DFT results

A Ga atom (bonded to 4 O at 1.82 to 1.87 Å) in amorphous Ga2O3 (defect-free, quenched sample 6) was studied in LAK on r2SCAN geometries (remark: such values missed their lab check; a learned potential made the glass), where its quadrupole coupling C_Q of ⁷¹Ga equals 9.0 MHz.
Within r2SCAN molecular dynamics, one impact of a neutral 35 eV Ar atom on Si0.5Ge0.5(100)-(2×1):Cl surface with one Cl bonded to each dimer atom (θ_i = 0°, aim point 0.1 Å off the centre of the largest gap between the top atoms, impact parameters 1.85 Å to Ge (1.2 Å below the top) and 0.23 Å to Ge (2.5 Å below the top), T = 0 K, depth zero at the host's topmost atom and positive inward) (remark: the slab is thin for this impact; one trajectory, not a mean) is found to have a depth of the projectile (at 31.3 fs) of -0.66 Å, a depth of the projectile (at 36.4 fs) of -0.01 Å, a depth of the projectile (at 48.8 fs) of 1.22 Å, a depth of the projectile (at 51.6 fs) of 1.29 Å, a depth of the projectile (at 108.8 fs) of -0.58 Å and a depth of the projectile (at 180.2 fs) of -3.11 Å.
Within r2SCAN+rVV10, P/N co-substituted rutile TiO2 (1 Ti-site P and 1 O-site N per 16 f.u.) (lowest-energy config. found, stress = 0, SG Cm, ideal rutile axes, a ≤ b) (remark: this method missed its lab check; the rutile cell is partly reconstructed; the rutile cell can't hold a distortion that may lower it; the cell is polar, so this may be a frozen ferroelectric's response; undoped rutile TiO2 comes out much too soft) is found to have a soft-mode frequency along a of 129 cm-1, a soft-mode frequency along b of 129 cm-1, a soft-mode frequency along c of 84 cm-1, a soft-mode share of the ionic permittivity along a of 0.13, a soft-mode share of the ionic permittivity along b of 0.18 and a soft-mode share of the ionic permittivity along c of 0.22.
Within RPBE//rev-vdW-DF2, the reaction NbCl5* → NbCl4* + Cl* on Si-terminated NbSi2(10-12) precovered with 6.5 CH3 per nm² (1.53 nm² cell) (remark: the surface itself rearranges; the layer rearranges into a higher form than its reference, and a lower one may exist; may include a further rebuilding of the surface; getting through the layer probably has a higher barrier) is found to have an energy of the transition state relative to the gas-phase reactant of 3.06 eV.
A gold-on-tellurium substitution in alpha-tellurium dioxide in P4_12_12 was studied in r2SCAN, where its distance from the Au atom to its nearest neighbour, O (charge +1) equals 2.00 Å, its displacement of the Au atom from the lattice site (charge +1) equals 0.48 Å, its distance from the Au atom to its nearest neighbour, O (charge -1) equals 2.02 Å, its displacement of the Au atom from the lattice site (charge -1) equals 0.56 Å, its distance from the Au atom to its nearest neighbour, O (charge -2) equals 2.07 Å and its displacement of the Au atom from the lattice site (charge -2) equals 0.64 Å.
A Ga atom (bonded to 4 O; 3.25 Å from the defect) at an O vacancy holding one H (charge -1; as H on metal; the missing O was bonded to 3 Ga; nearest metals Ga at 1.6 Å, Ga at 1.7 Å, Ga at 2.2 Å, Ga at 3.2 Å and Ga at 3.3 Å) in amorphous Ga-Zn-O with Ga:Zn = 5:1 was studied in HSE06 on r2SCAN geometries (remark: such values missed their lab check; a learned potential made the glass; metals trap two of the electrons; the sign means little, as η is near 1), where its quadrupole coupling C_Q of ⁷¹Ga equals -19.5 MHz.
Within r2SCAN with semicore states, a Ga atom (bonded to 4 O at 1.80 to 1.90 Å) (the higher in coupling of 2 such) in amorphous Ga-Zn oxide (Ga:Zn = 1:1) (defect-free, quenched sample 4) (remark: such values missed their lab check; a learned potential made the glass; the sign means little, as η is near 1) is found to have a quadrupole coupling C_Q of ⁷¹Ga of 15.0 MHz.
Within r2SCAN on HSE06 geometries, a defect pair of a lanthanum-on-aluminum substitution and an yttrium-on-aluminum substitution in corundum (alumina) (charge +1, spin 1/2, about C1 symmetry, nucleus: O with 4 Al at 1.82 to 1.98 Å, 2.76 Å from the atom with the most spin) is found to have a quadrupole coupling eQVzz/h of ¹⁷O of 2.17 MHz and a net spin on the atom (in its Voronoi cell) of 0.023 electrons.
Within r2SCAN+rVV10, the reaction Mg-O + HF → Mg-F + H-O of one molecule with one Mg-O bond in amorphous CaMgSi2O6 (at one 2 Å bond picked for a low transition state, with the attacked Mg bonded to 5 O, and the leaving O to 1 Si, 2 Mg and 1 Ca at angles of 93°, 113° and 118° to the bond, in the product) (remark: a learned potential made the glass; other bonds change too; the molecule splits at another bond first; the attacked bond doesn't fully break) is found to have a distance from the attacked Mg to the leaving O of 2.15 Å, a distance from the attacked Mg to the molecule's F of 1.91 Å, a distance from the molecule's F to the transferred H of 2.87 Å and a distance from the leaving O to the transferred H of 1.01 Å.
Cl_O in amorphous In-Ga-Zn-O (In:Ga:Zn = 5:1:3) (averaged across sites) was studied in r2SCAN (remark: a learned potential made the glass; not checked against measurements; the sites that gave a value needn't be typical; some of the neutral vacancies are shallow in r2SCAN, and may ionise in a larger cell), where its Fermi level, counted upwards from the conduction band minimum, at which the ion takes two electrons and parts into a neutral O vacancy and a distant ion (charge +1) equals 0.76 eV.
An ordered monolayer of the amine C6H7N (R-NH2 → RNH2*, R = phenyl) on unmodified AlN (10-10) surface (molecular coverage 2.59 nm⁻², 2 per periodic cell) was studied in r2SCAN+rVV10 on rev-vdW-DF2 geometries (remark: not checked against measurements; protons moved, so the layer isn't quite the equation's product), where its reaction energy per molecule (from the uncoated surface and the gas, negative if favourable) equals -3.37 eV.
Within r2SCAN, an In atom (bonded to 6 O; 3.29 Å from the defect) at interstitial H (charge -1; as a hydroxyl; nearest metals In at 2.4 Å, In at 2.7 Å, In at 2.7 Å, In at 3.0 Å and Ga at 3.2 Å) in amorphous mixed oxide of indium, gallium and zinc in the atomic proportions 3:1:1 (remark: such values missed their lab check, which had only other elements; a learned potential made the glass; the structure isn't a minimum in HSE06; it may ionize in a larger cell; metals trap two of the electrons, and in HSE06 such forms are almost never as stable as charge +1) is found to have a quadrupole coupling C_Q of ¹¹⁵In of -265 MHz and a field-gradient asymmetry η of 0.49.
The ligand transfer F* + BCl3 → Cl* + BFCl2, which hands Cl to a top Sc atom (originally bonded to 5 F; already with 2 Cl in place of as many F) on (100) ScF3 at the fivefold site (1.62 nm² surface cell) was studied in ωB97M-V//r2SCAN+rVV10 (remark: not checked against measurements), where its adsorption energy before reaction (negative if bound) equals -1.31 eV.
Within optB88-vdW//rev-vdW-DF2, the reaction Ru(CH2CHCH2)2(cod)* → Ru(CH2CHCH2)(CH2CCH2)(cod)* + H* on Ru(0001) precovered with 7.5 CO per nm² (1.59 nm² cell, cod: 1,5-cyclooctadiene) (remark: the same calculation in rev-vdW-DF2 missed its lab check on clean surfaces' barriers; the clean surface's value is doubtful; it binds differently on the clean surface) is found to have an energy of the transition state less that on the clean surface, both relative to the gas of -0.13 eV.
Within PBEsol ΔSCF on HSE06 geometries, a Zn atom (bonded to 1 H at 1.84 Å and 4 O at 2.01 to 2.18 Å; bonded to the added H; 0.2 Å into the amorphous InGaZn4O7 from the interface) at an O vacancy with added 2 H (charge +2; 1.4 Å into the amorphous InGaZn4O7 from the interface) in a stack of HfO2 on InGaZn4O7 (both amorphous) (remark: atoms' shifts narrowly missed their lab check; one small model of the interface; includes a wider rearrangement of the stack; atoms move off their sites) is found to have a core-level Zn 2p binding-energy shift (relative to the mean line inside the amorphous InGaZn4O7 without the defect) of 0.06 eV, an initial-state part of the Zn 2p shift (relative to the mean line inside the amorphous InGaZn4O7 without the defect) of 0.17 eV and a final-state (screening) part of the Zn 2p shift (relative to the mean line inside the amorphous InGaZn4O7 without the defect) of -0.11 eV.
Within ωB97M-V//r2SCAN+rVV10, the reaction Zr(NH2)* + 3 F* → Zr vacancy + ZrF3(NH2)(g) at a top Zr atom (originally bonded to 6 F; already out on the surface, 6.4 Å from its lattice site) on fluorinated (-111)-oriented slab of monoclinic ZrO2 with 18.0 × 10¹⁴ fluorine atoms per cm² (for a reconstructed variant of the surface, lateral cell area 1.33 nm²) (remark: not checked against measurements; includes a rearrangement of the surface; the surface has many rebuilt forms, and lower ones may exist; the surface is metastable, as it has a lower form) is found to have a desorption energy of the etch product of 3.00 eV.
An O atom (of a hydroxyl; neighbours In at 2.20 Å (which has 6 O), In at 2.24 Å (5 O), In at 2.26 Å (5 O); H at 0.980 Å; 0.98 Å from the defect) at interstitial H (charge +1; as a hydroxyl; nearest metals Zn at 2.5 Å, Ga at 2.6 Å, In at 2.6 Å, In at 2.7 Å and In at 2.7 Å) in amorphous mixed oxide of indium, gallium and zinc in the atomic proportions 2:3:1 (smeared by 1 eV, energy axis anchored to the peak position measured for ZnO) was studied in r2SCAN with half a core hole (remark: not checked against measurements; a learned potential made the glass), where its peak cross-section of the O K-edge absorption (1st of 2 peaks) equals 0.78 Mb and its peak cross-section of the O K-edge absorption (2nd of 2 peaks) equals 1.80 Mb.
ruthenium grain-boundary diffusion along the CSL Σ5 (210)[001] symmetric tilt boundary in face-centred cubic rhodium was studied in PBEsol (remark: the same calculation in r2SCAN missed its lab check; not relaxed in its magnetic state), where its energy of the pair of substitutional Ru and a vacancy on Rh sites above the most stable state of Ru there equals 1.26 eV.
SF6 on fluorinated anatase TiO2(101), 5.2 terminal + 5.2 bridging F per nm² (non-dissociative adsorption, θ = 0.86 nm⁻²) was studied in r2SCAN+rVV10 (remark: not checked against measurements), where its adsorption energy (negative if bound) equals -0.26 eV.
Within r2SCAN+rVV10 with HSE06 band edges, a chromium-on-bismuth substitution in rhombohedral bismuth selenide in R-3m (Δμ_i = 0 for all elements, relative to the elemental phases) (remark: not checked against measurements) is found to have a formation energy with Fermi level in mid gap of -0.44 eV and a most stable charge with Fermi level in mid gap of 0.00 e.
Within r2SCAN, F-43m ZnSe containing 3.4×10²⁰ cm⁻³ of P_Se defects (1.56% of Se sites) (periodic neutral impurities, r2SCAN lattice of the undoped host) (remark: not checked against measurements) is found to have a mean linear lattice strain if the cell were freed of -0.070 %, a linear lattice strain per dopant density of -2.04 Å³ and a theoretical change in the band gap from the dopants' lattice strain alone of 0.009 eV.
The etch step H(g) → H (on the site's own Ge), with the surface's Ge-Ge parted (the first reaction of H• near the Ge-Ge back bond of (*Ge)(*GeF)GeF2; once the site has reacted with 1 F2) on (110) surface of germanium with one F atop every top-layer Ge atom (1.36 nm² surface cell) was studied in r2SCAN+rVV10 (remark: this method missed its lab check on barriers; another bond may react more easily; no saddle was found; semilocal DFT tends to lower or remove radicals' barriers), where its activation barrier (from the start of the path) equals 0.00 eV.
cyclo[CH(SiH)CHCHCHCH] adsorbed on the mixed Si/Ti termination of C54-TiSi2(131), axes labelled a < b < c was studied in rev-vdW-DF2 (remark: some starts fell apart, so it may be short-lived), where its shortest bond from adsorbate Si to surface Si equals 2.40 Å, its shortest bond from adsorbate Si to surface Ti equals 2.63 Å, its shortest bond from adsorbate H to surface Ti equals 1.89 Å, its shortest bond from adsorbate C to surface Ti equals 2.54 Å, its Si-H bond length within the adsorbate equals 1.70 Å and its Si-C bond length within the adsorbate equals 2.00 Å.
the gas-phase protolysis Sc(Me-amd)3 + H2O2 → Sc(Me-amd)2(OOH) + HMe-amd (HMe-amd: N,N'-dimethylacetamidine, Me-amd: N,N'-dimethylacetamidinate) was studied in r2SCAN-D4//ωB97X-D3(BJ) (remark: the same calculation in ωB97M-V missed its lab check on activation energies; the saddle lies below the separated products), where its activation enthalpy at 298 K (from separated reactants, singlet path) equals -75.3 kJ/mol.